First-principles data

According to DFT (r2SCAN), beta-bismuth ferrite (under 4 GPa) (remark: not the ground state) has a magnetization M of 1.0 Bohr magnetons per atom. When BiFeO3 (perovskite) is measured, the saturation moment per atom is 0.01 μB (in a saturating field, 5 K, weak ferromagnetism of canted antiferromagnet, epitaxial film, SQUID magnetometry).

At the MS2 level, Au2 Mn1 Sn1 in Fm-3m, cubic (under uniaxial strain of +0.75% in the [111] direction) shows a magnetization M of 1.1 Bohr magnetons per atom.

At the DFT (r2SCAN) level, Al6 La1 Mn1 in P4/mmm, tetragonal shows a magnetization M of 0.4 Bohr magnetons per atom.

According to hybrid DFT (HSE06), SrEu3Mg4 in P4/mmm has a magnetization M of 2.8 Bohr magnetons per atom.

According to hybrid DFT (HSE06), Bi1 Mn2 Sb3 in Fmm2, orthorhombic (keeping the Ti2BiSb3 lattice) has a magnetization M of 1.3 Bohr magnetons per atom.

According to DFT-PBEsol, Ir3Fe3Pd in Cmcm (at 9 GPa) has a magnetization M of 0.0 Bohr magnetons per atom.

At the DFT (r2SCAN) level, Co2 Ga1 Sc1 in Cmcm, orthorhombic (keeping the ScPt2Ga lattice) shows a magnetization M of 0.5 Bohr magnetons per atom. Measurements on unstrained Co2 Ga1 Sc1 (Fm-3m) find a saturation moment per atom of 0.125 μB (at 4.2 or 5 K).

At the hybrid DFT (HSE06) level, Ag1 Fe1 O4 in I-4, tetragonal (+1.6% biaxial strain parallel to (100)) shows a magnetization M of 0.2 Bohr magnetons per atom.

At the BEEF-vdW level, Cr2Pt2AgAu3 in Fmmm shows a magnetization M of 1.1 Bohr magnetons per atom.

At the DFT (r2SCAN) level, Na3FeO4 in I4/mmm (remark: not the ground state) shows a magnetization M of 0.6 Bohr magnetons per atom.

At the hybrid DFT (HSE06) level, C2 Fe1 Ga1 Mn6 in Fm-3m, cubic shows a magnetization M of 2.2 Bohr magnetons per atom.

According to BEEF-vdW, As3 Mn4 Ru8 Sb1 in Pm-3m, cubic (under uniaxial strain of -1.5% in the [001] direction) has a magnetization M of 1.0 Bohr magnetons per atom.

According to r2SCAN+rVV10, Co4 Fe1 Ga2 Mn1 in R3m, rhombohedral (R3m chemical order, 50% hetero-pairs) has a magnetization M of 1.3 Bohr magnetons per atom.

At the DFT-PBEsol level, Pt3Ni2Al in Cmmm shows a magnetization M of 0.2 Bohr magnetons per atom.

According to DFT (r2SCAN), C4 Co1 Li3 in Immm, orthorhombic has a magnetization M of 0.0 Bohr magnetons per atom.

According to hybrid DFT (HSE06), Cr1 Hf2 N5 Ti1 W1 in Imm2, orthorhombic (remark: doubtful: the k-mesh, or the interpolation on it, may be too coarse) has a magnetization M of 0.1 Bohr magnetons per atom.